the reaction Ir(CH2CHCH2)(CO)3* → Ir(CO)3* + CH2CHCH2* on Ir(111) precovered with 5.6 CO per nm² (1.61 nm² cell) was studied in harmonic transition-state theory on RPBE//rev-vdW-DF2 (remark: the barrier may be far too high, as the path may not begin at the reactant's lowest pose; may be too fast, as any rise to the separated fragments isn't counted), where its log10 γ (reaction probability per gas-phase collision with the surface, no blocking by the layer, 300 °C) equals -16.1. An F atom (bonded to Hf of the surface) of reacted HF (split into F (on Hf) and H (on O)) on bare amorphous HfO2 (coverage 0.84 per nm²) was studied in r2SCAN on r2SCAN+rVV10 geometries (remark: one small patch, and a learned potential made the glass; other products may be lower), where its Bader charge on F in the ground state equals -0.70 e, its final-state Bader charge of F, including the core-hole charge equals 0.04 e and its change in adsorbate Bader electron population from the ground state to the core-hole state (overestimates electron transfer) equals 0.26. Within r2SCAN, substitutional B complexed with substitutional Sb in α-Ge (expt. lattice, Q = 0) is found to have a mean Bader charge per atom for 3 Ge atoms lying 2.7 Å from the defect center of 0.12 e, a mean Bader charge per atom for 3 Ge atoms lying 3.3 Å from the defect center of -0.01 e, a mean Bader charge per atom for 5 Ge atoms lying 4.1 Å from the defect center of -0.01 e, a mean Bader charge per atom for 3 Ge atoms lying 4.8 Å from the defect center of -0.01 e, a mean Bader charge per atom for 3 Ge atoms lying 5.2 Å from the defect center of 0.00 e and a mean Bader charge per atom for 2 Ge atoms lying 5.6 Å from the defect center of -0.01 e. Within r2SCAN ΔSCF, an N atom (bonded to 5 Ti at 2.01 to 2.20 Å; 2.9 Å from the defect's centre; 2.5 Å into the electrode from the electrode's outer plane) at interstitial O (2.4 Å into the electrode from the electrode's outer plane) in a stack of m-HfO₂(010) with TiN(001) top and bottom electrodes and 7.5 additional O atoms per nm² (remark: atoms' shifts narrowly missed their lab check; one small model of the interface; includes a wider rearrangement of the stack) is found to have a N 1s CEBE (zero at EF, scale calibrated to one measured line) of 396.36 eV and an EB(N 1s) − mean EB(N 1s, defect-free electrode interior) of -0.70 eV.